1. interstitial B at the Σ3 (112)[1-10] symmetric tilt grain boundary in CsCl-type RuAl, 1.15 solute atoms per nm²: r2SCAN (remark: not checked against measurements) segregation energy from the same sort of site in bulk RuAl (negative if bound) (most stable site) -1.34 eV